Calculated properties

We ran EAM (force field) on PbMg (001) in C2/m (16.1-Å-thick slab) and found that its surface energy γ is 0.5 J/m².
We ran PET-OMat-S (machine-learned potential) on Sn8AuPt in C222 and found that its K_0 is 50 GPa.
We ran DFT-PBE on VSe (11-20) in P6_3/mmc (3.6-Å-thick slab) (remark: not the ground state) and found that its surface energy γ is 0.3 J/m².
When PdCo in R-3m is calculated with MEAM (force field), the average volume per atom is 13 Å^3/atom.
We ran DFT-PBE on a neutral Ta vacancy (next to 4 As and 2 P) in Ta2AsP in Imm2 (36-atom cell) and found that its density of states within about 0.4 eV of the Fermi energy is 0.361 states/eV per atom.
When Nb3TaLi4O12 in R3 is calculated with DFT-r2SCAN, the hole effective mass (harmonic mean over directions) is 2.034 mₑ and the energy relative to the composition-weighted average of LiNbO3 and LiTaO3 in their R3c forms is 1.561 meV atom⁻¹.
When HgCsBr3 in Pm-3m is calculated with DFT-r2SCAN, the highest zone-center phonon frequency of the computed cell is 166.1 1/cm.
We ran r²SCAN+D3(BJ) on H5As3O10 in P-1 and found that its heat of formation is -1.2 eV per atom. As measured, (As2O5)3(H2O)5 (phase not stated) has a formation enthalpy of -1007.5 kcal/mol (298 K).
We ran DFT-PBE on ZrGeO4 (100) in I-4m2 (5.8-Å-thick slab) and found that its ionisation energy is 6.4 eV.
When SnSiGe4C6 in Cm is calculated with DFT-PBEsol, the energy relative to the composition-weighted average of SnSi5C6 and SnGe5C6 in their Cm forms is 10.90 meV atom⁻¹.
We ran DFT-PBE on Hf2ZrCN2 in Imm2 (remark: doubtful: it includes the strain energy of another functional's geometry) and found that its heat of formation is -1.6 eV per atom.
We ran DFT (LDA) on TiHfC (11-20) in R3m (7.9-Å-thick slab) and found that its density of states within about 0.2 eV of the Fermi energy is 0.867 states/eV per atom.
When SnPdAg2 (11-20) in P3m1 (7.7-Å-thick slab) is calculated with DFT-r2SCAN, the calculated energy gap is 0.0 eV.
When MnSe2 (001) in Pa-3 (11.6-Å-thick slab) is calculated with DFT-PBEsol (remark: not the ground state), the magnetic moment is 0.7 μ_B/atom.
When NbZrN2 (11-20) in P-6m2 (6.1-Å-thick slab) is calculated with AM05, the calculated energy gap is 0.0 eV.
We ran PET-MAD-S 1.6 (machine-learned potential) on MoTiTe4 in C2/m (remark: doubtful: it includes the strain energy of another functional's geometry) and found that its heat of formation is -0.5 eV per atom.
We ran DFT-PBE on Cu2Co (0001) in P-3m1 (19.0-Å-thick slab) and found that its magnetic moment is 0.5 μ_B/atom.
When Ga substituting for Mg in MgVAs2 in P63/mmc (1 in 8) is calculated with SevenNet-l3i5 (machine-learned potential), the substitution energy is 0.7 eV.
When ilmenite SnCdO3 (0001) (5.0-Å-thick slab) is calculated with DFT-PBEsol, the surface energy γ is 0.6 J/m².
When NaCsH2O2 in Pm is calculated with HSE06@PBE, the calculated energy gap is 4.1 eV.
We ran vdW-DF-C09 on a neutral missing aluminum atom (VAl) in fluorite-type CuAl2 (calculated in a cell of 24 atoms) and found that its density of states within about 0.4 eV of the Fermi energy is 0.334 states/eV per atom.
We ran PBE+D3(BJ) on Ge3Si (10-10) in P6_3mc (6.8-Å-thick slab passivated with hydrogen) and found that its conduction band minimum below the vacuum level is 3.5 eV.
We ran PET-OMAD-S (machine-learned potential) on Sn substituting for Sb (6-fold site) in GeSb4Te4 in P-3m1 (1 in 16) and found that its substitution energy is -0.4 eV.
We ran PBE+D4 on Cd substituting for In (next to 1 In and 3 S) in In3GaSe3S in P3m1 (8.33% Cd) and found that its calculated largest gap near E_F is 0.261 eV and its calculated energy separation between the highest filled and lowest empty states is 0.000 eV.